r2SCAN+rVV10 run on TaO2I (space group Cmcm), at a temperature of 600 K finished: frequency below which heat is carried (50%) = 76 cm-1, frequency below which heat is carried (90%) = 313 cm-1
r2SCAN+rVV10 run on TaSe3 (space group P21/m), at a temperature of 300 K finished: frequency below which heat is carried (50%) = 38 cm-1, frequency below which heat is carried (90%) = 107 cm-1
r2SCAN run on Er2Si2O7 (space group P21/c), at a temperature of 300 K finished: frequency below which heat is carried (50%) = 53 cm-1, frequency below which heat is carried (90%) = 161 cm-1
r2SCAN run on Ca3Ta2O8 (space group C2/c), at a temperature of 300 K finished: frequency below which heat is carried (50%) = 50 cm-1, frequency below which heat is carried (90%) = 314 cm-1
r2SCAN+rVV10 run on Sr3AlP3 (space group Pnma), at 300 K finished: frequency below which heat is carried (50%) = 50 cm-1, frequency below which heat is carried (90%) = 141 cm-1
r2SCAN+rVV10 run on LaYS3 (space group Pnma), at 300 K finished: frequency below which heat is carried (50%) = 45 cm-1, frequency below which heat is carried (90%) = 167 cm-1
r2SCAN+rVV10 run on Ba2ZnSbN (space group P21/m), at 300 K finished: frequency below which heat is carried (50%) = 41 cm-1, frequency below which heat is carried (90%) = 92 cm-1
r2SCAN+rVV10 run on Sc3SbTe3 (space group I4132), at 300 K finished: frequency below which heat is carried (50%) = 33 cm-1, frequency below which heat is carried (90%) = 118 cm-1
r2SCAN+rVV10 run on ZnInAsTe (space group R3m), at a temperature of 600 K finished: frequency below which heat is carried (50%) = 33 cm-1, frequency below which heat is carried (90%) = 81 cm-1
r2SCAN run on BiCuO3 (space group Pnma), at a temperature of 300 K finished: frequency below which heat is carried (50%) = 43 cm-1, frequency below which heat is carried (90%) = 234 cm-1
r2SCAN run on Cu2GaAlS4 (space group I-4), at a temperature of 300 K finished: frequency below which heat is carried (50%) = 35 cm-1, frequency below which heat is carried (90%) = 63 cm-1
r2SCAN+rVV10 run on Ba2GdCl7 (space group P21/c), at a temperature of 300 K finished: frequency below which heat is carried (50%) = 28 cm-1, frequency below which heat is carried (90%) = 130 cm-1